Simulation summary

Calculations on RhAgIr6 (P4/mmm) with HSE06 yield a near-Fermi-level density of states (DOS, window half-width ≈ 0.2 eV) of 0.898 states/eV per atom, a G_VRH of 152.6 GPa, an isotropic Young's modulus in the Voigt–Reuss–Hill (VRH) scheme of 396.1 GPa, an elastic stiffness constant C11 of 505.6 GPa, an elastic stiffness constant C12 of 245.3 GPa and an elastic stiffness constant C13 of 241.1 GPa. Calculations on Pt3Te2 (R32) (+0.75% (11-20) biaxial strain) with r2SCAN yield a near-Fermi-level density of states (DOS, window half-width ≈ 0.2 eV) of 0.302 states/eV per atom, a strain energy per atom of 1.146 meV per atom and an average in-plane normal stress (+ tensile, − compressive) of 1.208 GPa. With revTPSS, we obtain for titanium tritelluride (P4/mmm) (cell parameters taken from SnTe3) a near-Fermi-level density of states (DOS, window half-width ≈ 0.2 eV) of 0.724 states/eV per atom, a spin polarization ratio near the Fermi energy of 59.71 % and a max. atomic spin moment ms of 1.661 Bohr magnetons. With BEEF-vdW, we obtain for PdCuPSeS (Cmc21) a near-Fermi-level density of states (DOS, window half-width ≈ 0.2 eV) of 0.323 states/eV per atom.